InGeSiP (space group Cc) by r2SCAN meta-GGA -> ε∞ (r2SCAN) 13.39
BF₁₃SeOC₂ (space group P1) by r2SCAN meta-GGA -> ε∞ (r2SCAN) 1.78
InLiSeS (space group R3m) by r2SCAN meta-GGA -> ε∞ (r2SCAN) 6.70
CuScSi₂As₄ (space group I-4) by r2SCAN meta-GGA -> ε∞ (r2SCAN) 12.60
Sn₅Zr₃O₁₆ (space group Cmmm) by r2SCAN meta-GGA -> ε∞ (r2SCAN) 4.27
Mg2In4Se3S5 (space group Cm) by r2SCAN meta-GGA -> ε∞ (r2SCAN) 6.07
Ga₄BeS₇ (space group C2) by r2SCAN meta-GGA -> ε∞ (r2SCAN) 5.56
silver aluminum telluride (space group P-4m2) by r2SCAN meta-GGA -> ε∞ (r2SCAN) 7.60
Bi₂O₂ICl (space group P4mm) by r2SCAN meta-GGA -> ε∞ (r2SCAN) 6.30
ScAlO3 (space group P63/mmc) by r2SCAN meta-GGA -> ε∞ (r2SCAN) 3.76
sodium metavanadate (space group R3c) by r2SCAN meta-GGA -> ε∞ (r2SCAN) 5.23
Zn₂CdMgTe₄ (space group Cm) by r2SCAN meta-GGA -> ε∞ (r2SCAN) 6.97